Calculated properties

[r²SCAN] rhombohedral In4ScSrO8 (R3m): width of hyperbolic range = 0.00 eV, mean interband ε2 from 800 to 2500 nm = 1.2
[r²SCAN] tetragonal Cu4Ni2La (I4/mmm): width of hyperbolic range = 0.00 eV, mean interband ε2 from 800 to 2500 nm = 48
[r²SCAN] rhombohedral Sn4CuIr2 (R-3m): width of hyperbolic range = 0.00 eV, mean interband ε2 from 800 to 2500 nm = 31
[r²SCAN] Sr3AgGa2 (Cmmm): width of hyperbolic range = 0.00 eV, mean interband ε2 from 800 to 2500 nm = 30